DFT results

Task: estimate the PBEsol on HSE06 geometries result for a F_O center in baddeleyite-type hafnium(IV) oxide (S = 1/2 center of charge 0 and roughly C1 symmetry, on the O site coordinated by 3 Hf at 2.08 Å on average).
Answer: summed spin population Σρ(F) 0.01 electrons, summed spin population Σρ(Hf) 0.63 electrons and summed spin population Σρ(O) 0.36 electrons

Task: estimate the HSE06 result for F_i-H_i in α-quartz silicon(IV) oxide (space group P3_221) (defect charge +1, electron spin 1/2, point symmetry ~C1) (remark: HSE06, which gave the structure, may spread the hole too far).
Answer: summed spin population Σρ(F) 0.14 electrons, summed spin population Σρ(H) 0.00 electrons, summed spin population Σρ(O) 0.88 electrons and summed spin population Σρ(Si) -0.02 electrons